Computed values

| Compound | Case | Method | Result |
|---|---|---|---|
| an isolated pair of neutral Ne and Ni atoms | lowest electronic state found | scalar-relativistic r²SCAN | highest occupied one-electron energy level at an internuclear separation of 1 Å -4.83 eV; highest occupied one-electron energy level at an internuclear separation of 1.1 Å -4.58 eV; highest occupied one-electron energy level at an internuclear separation of 1.2 Å -4.37 eV; highest occupied one-electron energy level at an internuclear separation of 1.3 Å -3.99 eV; highest occupied one-electron energy level at an internuclear separation of 1.4 Å -3.62 eV; highest occupied one-electron energy level at an internuclear separation of 1.5 Å -3.43 eV |
| pair of neutral Ar and Bi atoms in vacuum | energetically most favorable electronic state identified | scalar-relativistic r²SCAN | highest occupied one-electron energy level at an internuclear separation of 2.2 Å -3.69 eV; highest occupied one-electron energy level at an internuclear separation of 2.4 Å -3.80 eV; highest occupied one-electron energy level at an internuclear separation of 2.6 Å -4.13 eV; highest occupied one-electron energy level at an internuclear separation of 2.8 Å -4.59 eV; highest occupied one-electron energy level at an internuclear separation of 3 Å -4.91 eV; highest occupied one-electron energy level at an internuclear separation of 3.25 Å -5.19 eV |
| pair of neutral He and Bi atoms in vacuum | energetically most favorable electronic state identified | scalar-relativistic r²SCAN | highest occupied one-electron energy level at an internuclear separation of 2.4 Å -4.96 eV; highest occupied one-electron energy level at an internuclear separation of 2.6 Å -5.18 eV; highest occupied one-electron energy level at an internuclear separation of 2.8 Å -5.32 eV; highest occupied one-electron energy level at an internuclear separation of 3 Å -5.41 eV; highest occupied one-electron energy level at an internuclear separation of 3.25 Å -5.48 eV |
| pair of neutral B and Cd atoms in vacuum | energetically most favorable electronic state identified | scalar-relativistic r²SCAN | highest occupied one-electron energy level at an internuclear separation of 0.125 Å -6.20 eV; highest occupied one-electron energy level at an internuclear separation of 0.15 Å -6.16 eV; highest occupied one-electron energy level at an internuclear separation of 0.2 Å -5.26 eV; highest occupied one-electron energy level at an internuclear separation of 0.25 Å -5.45 eV; highest occupied one-electron energy level at an internuclear separation of 0.3 Å -5.05 eV; highest occupied one-electron energy level at an internuclear separation of 0.35 Å -4.59 eV |
| pair of neutral Rh and I atoms in vacuum | energetically most favorable electronic state identified | scalar-relativistic r²SCAN | highest occupied one-electron energy level at an internuclear separation of 1.4 Å -5.45 eV; highest occupied one-electron energy level at an internuclear separation of 1.5 Å -5.55 eV; highest occupied one-electron energy level at an internuclear separation of 1.6 Å -5.53 eV; highest occupied one-electron energy level at an internuclear separation of 1.8 Å -5.27 eV; highest occupied one-electron energy level at an internuclear separation of 2 Å -5.02 eV; highest occupied one-electron energy level at an internuclear separation of 2.2 Å -5.19 eV |
| an isolated pair of neutral He and Au atoms | lowest electronic state found | scalar-relativistic r²SCAN | highest occupied one-electron energy level at an internuclear separation of 0.1 Å -2.98 eV; highest occupied one-electron energy level at an internuclear separation of 0.125 Å -3.00 eV; highest occupied one-electron energy level at an internuclear separation of 0.15 Å -3.02 eV; highest occupied one-electron energy level at an internuclear separation of 0.2 Å -3.04 eV; highest occupied one-electron energy level at an internuclear separation of 0.25 Å -3.06 eV; highest occupied one-electron energy level at an internuclear separation of 0.3 Å -3.11 eV |
| an isolated pair of neutral Pd and W atoms | lowest electronic state found | scalar-relativistic r²SCAN | highest occupied one-electron energy level at an internuclear separation of 1.5 Å -3.35 eV; highest occupied one-electron energy level at an internuclear separation of 1.6 Å -3.50 eV; highest occupied one-electron energy level at an internuclear separation of 1.8 Å -3.93 eV; highest occupied one-electron energy level at an internuclear separation of 2 Å -4.12 eV; highest occupied one-electron energy level at an internuclear separation of 2.2 Å -4.20 eV |
| pair of neutral Tc and Ba atoms in vacuum | energetically most favorable electronic state identified | scalar-relativistic r²SCAN | highest occupied one-electron energy level at an internuclear separation of 0.35 Å -3.21 eV; highest occupied one-electron energy level at an internuclear separation of 0.4 Å -3.73 eV; highest occupied one-electron energy level at an internuclear separation of 0.45 Å -3.96 eV; highest occupied one-electron energy level at an internuclear separation of 0.5 Å -5.29 eV; highest occupied one-electron energy level at an internuclear separation of 0.6 Å -4.23 eV; highest occupied one-electron energy level at an internuclear separation of 0.7 Å -3.61 eV |
| pair of neutral Ni and Tl atoms in vacuum | energetically most favorable electronic state identified | scalar-relativistic r²SCAN | highest occupied one-electron energy level at an internuclear separation of 0.35 Å -3.63 eV; highest occupied one-electron energy level at an internuclear separation of 0.4 Å -3.56 eV; highest occupied one-electron energy level at an internuclear separation of 0.45 Å -3.65 eV; highest occupied one-electron energy level at an internuclear separation of 0.5 Å -3.36 eV; highest occupied one-electron energy level at an internuclear separation of 0.6 Å -3.55 eV; highest occupied one-electron energy level at an internuclear separation of 0.7 Å -4.34 eV |
| an isolated pair of neutral Na and Ru atoms | lowest electronic state found | scalar-relativistic r²SCAN | highest occupied one-electron energy level at an internuclear separation of 0.5 Å -4.75 eV; highest occupied one-electron energy level at an internuclear separation of 0.6 Å -4.41 eV; highest occupied one-electron energy level at an internuclear separation of 0.7 Å -4.33 eV; highest occupied one-electron energy level at an internuclear separation of 0.8 Å -4.11 eV; highest occupied one-electron energy level at an internuclear separation of 0.9 Å -3.39 eV; highest occupied one-electron energy level at an internuclear separation of 1 Å -3.35 eV |
| pair of neutral Be and Ag atoms in vacuum | energetically most favorable electronic state identified | scalar-relativistic r²SCAN | highest occupied one-electron energy level at an internuclear separation of 1.5 Å -4.17 eV; highest occupied one-electron energy level at an internuclear separation of 1.6 Å -4.21 eV; highest occupied one-electron energy level at an internuclear separation of 1.8 Å -4.29 eV; highest occupied one-electron energy level at an internuclear separation of 2 Å -4.35 eV |
| pair of neutral Rb and W atoms in vacuum | energetically most favorable electronic state identified | scalar-relativistic r²SCAN | highest occupied one-electron energy level at an internuclear separation of 0.8 Å -4.64 eV; highest occupied one-electron energy level at an internuclear separation of 0.9 Å -4.51 eV; highest occupied one-electron energy level at an internuclear separation of 1 Å -4.94 eV; highest occupied one-electron energy level at an internuclear separation of 1.1 Å -4.18 eV; highest occupied one-electron energy level at an internuclear separation of 1.2 Å -4.06 eV; highest occupied one-electron energy level at an internuclear separation of 1.3 Å -4.32 eV |